{"compound": "amorphous In2O3", "system": "O atom (bonded to 4 In; 2.55 Å from the defect) at interstitial H (charge -1; as H on metal; nearest metals In at 1.7 Å, In at 2.2 Å, In at 2.6 Å, In at 2.8 Å and In at 2.9 Å)", "method": "r²SCAN", "remark": "not checked against measurements; a learned potential made the glass; usually not the lowest form at this charge; without the cell's charged background, about 0.2 eV higher per unit of positive charge; with the core hole its sign may differ", "initial-state contribution to the O 1s binding energy shift from the average over O atoms in the defect-free film [eV]": -0.31, "initial-state ΔBE(O 1s) vs. the same atom without the defect [eV]": -0.20}
{"compound": "single niobium solute atom on a substitutional site 4.6 Å below the (110) surface of tantalum", "method": "BEEF-vdW on rescaled rev-vdW-DF2 geometries", "remark": "the same calculation in rev-vdW-DF2 missed its lab check on pure metals", "substitutional formation energy E_form (Nb supplied by solid niobium, Ta removed to solid tantalum) [eV]": -0.01}
{"compound": "clean amorphous InGaZnO4 after replacing O with 2 Br at 0.9 nm⁻²", "system": "recoil ejection of ZnBr from the surface, ZnBr with its bridging ligands kicked collectively along the outward normal, 2 Zn–O + 1 Zn–Br + 1 Br–Zn bonds to the surface, Zn depth 1.53 Å below the top atom, cell area 1.16 nm², 0 K", "method": "r²SCAN", "remark": "not checked against measurements; a learned potential made the glass", "energy cost of removing a neutral ZnBr group with both fragment and surface held rigid [eV]": 6.60}
{"compound": "cubic ordered Mg0.75Cd0.25Te", "space_group": "P-43m", "system": "point defect Cu_Cd, ordered phase of the alloy", "method": "DD-RSH-CAM", "remark": "spin-orbit coupling matters here, and is left out; a charge may not be stable; less sure for a partly filled d or f shell; this method missed its lab check", "acceptor level (−/0) above Ev [eV]": 1.57, "acceptor level (−/0) below Ec [eV]": 1.78}
{"compound": "the reaction SiBrCH3* → SiCH3* + Br* on Si-terminated Mo5Si3(110)", "method": "rev-vdW-DF2", "remark": "this method missed its lab check", "reaction barrier measured from the adsorbed reactant [eV]": 0.49}
{"compound": "AlN(10-10) fully covered with Al–OH and N–H groups (one adsorbate per top-layer Al or N)", "system": "band of the Al-O stretch of OH bonded to Al (2 modes per cell) at the reacting site after the step O-H* + HfCl4 → O-HfCl3* + HCl, cell covering 0.9 square nanometres", "method": "r²SCAN+rVV10", "remark": "not checked against measurements; the product may have lower forms", "infrared band strength per cell for out-of-plane polarisation [km/mol]": 21}
{"compound": "triclinic ordered GeSe0.25S0.75", "space_group": "P-1", "system": "point defect As_Se, ordered phase of the alloy", "method": "HSE06", "As–Ge nearest-neighbour bond length for charge 0 [angstrom]": 2.49, "magnitude of the As displacement from its lattice site for defect charge 0 [angstrom]": 0.10, "As–Ge nearest-neighbour bond length for charge -1 [angstrom]": 2.51, "magnitude of the As displacement from its lattice site for defect charge -1 [angstrom]": 0.14}
{"compound": "cleavage of the Zn–O bond of the Zn(OH)(H2O)2–OZn(OH)(H2O)2 cluster by HBr in aqueous solution (model of In, Ga, Zn or Sn oxide, e.g. IGZO or ITO)", "system": "3 extra explicit H2O, [preassociated etchant] = 1 M, via initial coordination of the entering group to the metal", "method": "ωB97M-V/C-PCM//B3LYP-D4", "remark": "this method missed its lab check; the change with temperature is unreliable; the metal has fewer neighbors than in many solids, so may react far more easily than its film; the metal may hold too few waters; ωB97M-V's barriers on metals are below measured ones; forms with a further bridge, which can be much lower, were left out", "base-10 logarithm of the per-bond Eyring rate in s⁻¹ at 80 °C and a pre-associated etchant concentration of 1 mol L⁻¹": 6.5}
{"compound": "formation of Ga(C2H4)(C2H5)2 and HBr from Ga(C2H5)3 and a free Br atom via gas-phase abstraction", "method": "ωB97X-D3(BJ)", "doublet TS entropy relative to isolated reactants (T = 298 K, p = 1 bar) [J/(mol K)]": -122.7, "zero-point energy correction to the activation enthalpy from separated reactants (doublet pathway) [kJ/mol]": -12.9}
{"compound": "AlH3(N(CH3)3) adsorbed on Al/Co-terminated CoAl(110) precovered with 3.3 CH2CHCH2 per nm²", "system": "0.91 nm² cell", "method": "optB88-vdW//rev-vdW-DF2", "remark": "the same calculation in rev-vdW-DF2 missed its lab check on clean surfaces; it may split as it lands", "coverage-induced change in adsorption energy from the clean surface (positive if weaker) [eV]": 0.63}
{"compound": "an extra Zn atom in amorphous HfO2", "system": "mean over cells' lowest sites", "method": "DD-PBE0 on r²SCAN geometries", "remark": "not checked against measurements; a learned potential made the glass; a charge between them is left out, as it didn't stay on the guest", "transition level (0/2+) above Ev [eV]": 4.30}
{"compound": "amorphous In-Zn oxide (In:Zn = 1:3)", "system": "In atom (bonded to 4 O; 3.84 Å from the defect) at an O vacancy (charge +2; the missing O was bonded to 4 Zn; nearest metals Zn at 1.8 Å, Zn at 1.9 Å, Zn at 2.0 Å, Zn at 2.1 Å and Zn at 3.0 Å)", "method": "LAK on r²SCAN geometries", "remark": "such values missed their lab check, which had only other elements; a learned potential made the glass", "nuclear quadrupole interaction constant C_Q(¹¹⁵In) [MHz]": 198}
{"compound": "pristine Si(100) in the p(2×2) asymmetric-dimer structure", "system": "band of the symmetric Hf-Cl stretch of Cl bonded to Hf (one mode per cell) at the reacting site after the step HfCl3* → HfCl2* + Cl* (earlier: HfCl4 dissociates at its bond to Cl), cell covering 1.2 square nanometres", "method": "r²SCAN+rVV10", "remark": "not checked against measurements; the product may have lower forms", "infrared band strength per cell for out-of-plane polarisation [km/mol]": 7.2}
{"compound": "monoclinic hafnium oxide", "system": "point defect Te_O, charge +1, spin 1/2, on the O site with 3 Hf at a mean 2.08 Å, about C1 symmetry, nucleus: Hf with 6 O at 2.02 to 2.29 Å and 1 Te at 2.68 Å, 2.68 Å from the atom with the most spin", "method": "HSE06", "remark": "this charge is never the stable one", "net spin within the atom's Voronoi cell [electrons]": 0.103, "spin-up minus spin-down s occupation in the atom's PAW sphere [electrons]": 0.003, "PAW-sphere p spin population of the atom [electrons]": 0.007, "d-projected spin magnetization within the atom's PAW sphere [electrons]": 0.060}
{"compound": "gaseous Mn(CF3)(CO)4⁺", "system": "doublet, cation of: tetracarbonyl(trifluoromethyl)manganese", "method": "ωB97X-D3(BJ)", "remark": "a ground state's spin is unsure", "Mn Hirshfeld charge [e]": 0.14, "Hirshfeld (stockholder) charge of the trifluoromethyl moiety [e]": 0.02, "lowest CO ligand charge (Hirshfeld) [e]": 0.19, "highest Hirshfeld charge on any carbonyl ligand [e]": 0.24, "Mn Hirshfeld spin population": 0.98, "Hirshfeld spin on the CF3 fragment": -0.01}
{"compound": "unfunctionalized MgO(100)", "system": "ordered monolayer of the phosphonic acid C10H6F17O3P (R-PO(OH)2 → RPO3H* + H*, R = 1H,1H,2H,2H-perfluorodecyl, H* on a surface anion), Γ = 3.25 molecules nm⁻², 2/cell", "method": "rev-vdW-DF2", "remark": "this kind of calculation missed its lab check; such tilts were far too large", "average chain tilt angle with respect to the surface normal [deg]": 33.5}